Simulation summary

Crystal  System  Method  Remark  La segregation energy with respect to the middle of the slab (negative values favour segregation) [eV per La]
Pca2_1 ZrO2 (001) slab in vacuum (6 cation layers)  polar axis along c, 1×2 supercell (53 Å²) with 2 OH⁻ adsorbed on the positive surface and 2 H⁺ on the negative surface, 2 La substituting for Zr and 1 oxygen vacancy, dopants in the outermost cation layer of the negative polar surface  r2SCAN on r2SCAN+rVV10 geometries  the same calculation in r2SCAN+rVV10 missed its lab check; the doped film is only metastable with the dopants in the middle; includes a rearrangement of a face with the dopants in the middle  -0.821
Pca2_1 Hf0.5Zr0.5O2 (001) slab in vacuum (6 cation layers)  polar axis c, Hf and Zr in alternate planes, 1×2 cell, with 2 × (OH⁻ added on the positive face and H⁺ added on the negative face), doped with 1 La for Hf and 1 F for O per 53 Å² cell, dopants in the outermost cation layer at the polarization's negative face  r2SCAN+rVV10  this method missed its lab check; includes a lasting rearrangement of the host with the dopants in the middle; includes a rearrangement of a face with the dopants in the middle  -2.009